Computed values

## AlB2-type zirconium boride
r²SCAN results
mean linear thermal expansion (1000 K): 7.4 ppm/K
mean linear thermal expansion (1300 K): 7.5 ppm/K

## rhombohedral BiS3Sc in #161
r²SCAN results
largest Pockels coefficient: 7.93 pm/V
largest n3r: 226 pm/V
largest n3r over the permittivity along the field: 6.01 pm/V

## orthorhombic AsCs2LiO4 in #36
r²SCAN results
vibrational free energy (50 K): 57 meV/atom
vibrational free energy (100 K): 53 meV/atom
vibrational free energy (200 K): 35 meV/atom
vibrational free energy (298 K): 10 meV/atom
vibrational free energy (600 K): -105 meV/atom
vibrational free energy (1000 K): -314 meV/atom

## orthorhombic C12H8Br2N4Ni in #43
r²SCAN+rVV10 results
spontaneous polarisation: 0.0 μC/cm²
switching barrier upper bound: 0.4 meV/atom
polar well depth upper bound: 0.4 meV/atom
non-polar reference's energy above the crystal: 0.4 meV/atom

## orthorhombic F5KPd2 in #62, at 300 K
r²SCAN results
frequency below which heat is carried (50%): 37 cm-1
frequency below which heat is carried (90%): 293 cm-1

## monoclinic O4TiV in #8
r²SCAN+U and HSE06 results
elastic constant (C46): -6.5 GPa

## tetragonal La3N6V2 in #139
r²SCAN results
electron phonon coupling lambda: 0.51
three lowest branches share of lambda: 10 %
superconducting temperature: 2.2 K
superconducting temperature anisotropic: 2.8 K
superconducting temperature by McMillan's formula: 2.7 K
superconducting temperature by Allen and Dynes formula: 2.7 K

## BaMn(PO4)F2 in P21/c
r²SCAN+U results
mean on site force constant (Ba): 93 N/m
mean on site force constant (Mn): 354 N/m
mean on site force constant (P): 969 N/m
mean on site force constant (O): 326 N/m
mean on site force constant (F): 106 N/m